Compound & Space group & System & Functional & Calculated band gap [eV] & measured \\
\hline
ordered Al$_{0.5}$Ga$_{0.5}$NbO$_{4}$ & Cm & - & HSE06 & 5.14 & - \\
Al$_{2}$Ge$_{3}$La$_{2}$Pb & P3m1 & - & GGA-PBEsol & 0.00 & - \\
BeCl$_{3}$Tl & C2/m & - & HSE06 & 5.23 & - \\
Co3IrAl4 & Im-3m & - & r²SCAN & 0.00 & - \\
Mn3Ir & Pm-3m & (111) surface, 6.2 Å film & HSE06 & 0.00 & bulk Mn3Ir (L12 (AuCu3 type), Pm-3m): band gap 0 eV (metallic, no gap) \\
Al$_{2}$RhRu & P4/mmm & - & r²SCAN & 0.00 & - \\
La$_{2}$OS$_{2}$ & - & (010) thin film, ca. 8 Å thick, in the ordered crystal's own setting, outermost S sites occupied by Te & r²SCAN & 0.88 & - \\
Sc3Sb2Te & C2/c & - & SOGGA & 0.00 & - \\